DFT results

InAl2PAs2 in Imm2 by GGA-PBEsol => volume 23.6 Å³/atom
rock-salt TiC, uniaxial [001] strain of -0.75% by HSE03 => lowest optical phonon at the zone centre (negative if imaginary) 527.2 cm⁻¹
Ti2ZrNi in P4/mmm by GGA-PBEsol => elastic constant C13 101.7 GPa, elastic constant C33 167.5 GPa, elastic constant C44 69.45 GPa, Poisson's ratio (Hill average) 0.311, longitudinal speed of sound in a polycrystal 5.684 km/s, transverse speed of sound in a polycrystal 2.975 km/s
AgBO2 in C2/c by r²SCANh => computed band gap 2.85 eV
L12 Pd3Sn, +1.5% (111) biaxial strain, out-of-plane dimension fixed by GGA-PBEsol (remark: without LO-TO splitting) => highest zone-center phonon frequency 193 cm-1
B3PAsSb in Imm2 by WC => formation energy 0.05 eV/atom
Sc4AsSe3 in Cmmm, (001) in-plane biaxial strain of +3% by r²SCAN => longest distance from Se to its first shell of neighbours 2.947 Å, strain normal to the (001) plane -1.986 %
IrNi4 in I4/m by N12 => net magnetic moment 0.22 μB/atom